Calculated properties

alpha-quartz SiO₂ (P3₂21), oxygen self-interstitial (Oᵢ), total magnetic moment 1 μB for q = -1 and 0 μB for q = -2, metastable configuration at q = -1 / hybrid DFT (HSE06) (remark: such barriers missed their lab check, and real ones can be far lower) / classical electron trapping barrier from configuration-coordinate potential energy curves, defect charge -1 before capture: 0.15 eV / non-radiative electron-capture barrier by Marcus theory, starting from charge state -1: 0.20 eV / Marcus-theory energy barrier to hole capture, initial charge -2: 0.69 eV
ZrN (Fm3̄m), manganese impurity atoms dissolved, element-rich limits at μ_i = μ_i(pure element) or where a vacancy formation energy reaches zero, other compounds neglected / PBEsol on r2SCAN geometries (remark: the same calculation in r2SCAN missed its lab check) / Zr-rich equilibrium activation enthalpy of diffusion via V_N, with its most stable site as the zero of energy: 3.18 eV / Q (V_N mechanism, equilibrium, N-rich, from the most stable site): 12.10 eV